amorphous mixed oxide of indium, gallium and zinc in the atomic proportions 2:3:1, H atom (neighbours In at 1.74 Å (which has 4 O); nearest O at 2.67 and 2.84 Å) at interstitial H (charge -1; as H on metal; nearest metals In at 1.7 Å, Zn at 2.7 Å, Zn at 2.9 Å, Ga at 3.3 Å and Ga at 3.8 Å) by LAK on r²SCAN geometries (remark: such values missed their lab check, which had only other elements; a learned potential made the glass; usually not the lowest form at this charge; includes a lasting rearrangement of the glass) → quadrupole coupling C_Q of ²H 0.061 MHz, field-gradient asymmetry η 0.14
amorphous oxide of Ga and Zn in the atomic ratio 1:1, H atom (neighbours Zn at 1.63 Å (which has 3 O), Zn at 1.74 Å (3 O); nearest O at 2.55 and 2.71 Å) at an O vacancy holding one H (charge -1; as H on metal; the missing O was bonded to 1 Ga and 3 Zn; nearest metals Zn at 1.7 Å, Zn at 1.9 Å, Ga at 2.2 Å, Zn at 2.6 Å and Ga at 3.2 Å) by LAK on r²SCAN geometries (remark: such values missed their lab check, which had only other elements; a learned potential made the glass; metals trap two of the electrons) → quadrupole coupling C_Q of ²H 0.077 MHz, field-gradient asymmetry η 0.17
amorphous mixed oxide of indium, gallium and zinc in the atomic proportions 5:1:6, H atom (of a hydroxyl; nearest O at 1.032 and 1.50 Å; its O has In at 2.18 Å (which has 5 O), In at 2.26 Å (6 O), In at 2.26 Å (6 O)) at interstitial H (charge +1; as a hydroxyl; nearest metals In at 2.4 Å, Zn at 2.5 Å, In at 2.6 Å, In at 2.7 Å and In at 3.0 Å) by HSE06 on r²SCAN geometries (remark: such values missed their lab check, which had only other elements; a learned potential made the glass) → quadrupole coupling C_Q of ²H 0.128 MHz, field-gradient asymmetry η 0.14
amorphous oxide of In and Ga in the atomic ratio 1:2, H atom (neighbours Ga at 1.72 Å (which has 4 O), In at 1.93 Å (5 O); nearest O at 2.49 and 2.56 Å) at interstitial H (charge -1; as H on metal; nearest metals Ga at 1.7 Å, In at 1.9 Å, Ga at 3.0 Å, Ga at 3.3 Å and In at 3.3 Å) by DFT (r2SCAN) (remark: such values missed their lab check, which had only other elements; a learned potential made the glass; usually not the lowest form at this charge) → quadrupole coupling C_Q of ²H 0.063 MHz, field-gradient asymmetry η 0.22
amorphous mixed oxide of indium, gallium and zinc in the atomic proportions 10:1:1, H atom (neighbours In at 1.78 Å (which has 5 O); nearest O at 2.63 and 2.71 Å) at an O vacancy holding one H (charge -1; as H on metal; the missing O was bonded to 4 In; nearest metals In at 1.7 Å, In at 1.9 Å, In at 2.6 Å, In at 2.6 Å and In at 4.0 Å) by DFT (r2SCAN) (remark: such values missed their lab check, which had only other elements; a learned potential made the glass; it may ionize in a larger cell; metals trap two of the electrons, and in HSE06 such forms are almost never as stable as charge +1) → quadrupole coupling C_Q of ²H 0.050 MHz, field-gradient asymmetry η 0.09
amorphous oxide of In and Ga in the atomic ratio 3:1, H atom (of a hydroxyl; nearest O at 0.972 and 2.05 Å; its O has In at 2.19 Å (which has 5 O), In at 2.21 Å (6 O)) at interstitial H (charge +1; as a hydroxyl; nearest metals In at 2.4 Å, In at 2.6 Å, Ga at 2.8 Å, In at 2.8 Å and In at 3.0 Å) by DFT (r2SCAN) (remark: such values missed their lab check, which had only other elements; a learned potential made the glass; includes a lasting rearrangement of the glass) → quadrupole coupling C_Q of ²H 0.277 MHz, field-gradient asymmetry η 0.04
amorphous In-Zn oxide (In:Zn = 1:3), H atom (neighbours Zn at 1.84 Å (which has 3 O), In at 1.87 Å (4 O), Zn at 2.20 Å (4 O); nearest O at 2.56 and 2.62 Å) at an O vacancy holding one H (charge +1; as H on metal; the missing O was bonded to 1 In and 3 Zn; nearest metals In at 1.8 Å, Zn at 2.1 Å, Zn at 2.2 Å, Zn at 2.2 Å and In at 3.3 Å) by LAK on r²SCAN geometries (remark: such values missed their lab check, which had only other elements; a learned potential made the glass) → quadrupole coupling C_Q of ²H 0.041 MHz, field-gradient asymmetry η 0.67